Simulation summary

Q: What does DFT-HSE06 give for the Ga jump from Si³⁺ to Si⁴⁺ via bridging O in amorphous SiO2 with an O vacancy (across bridge 1, ∠Si–O–Si = 115°)?
A: The energy of formation relative to the atom in the silicon crystal is 2.09 eV, the energy difference for the hop (final minus initial) is 0.180 eV and the activation energy for migration is 0.57 eV.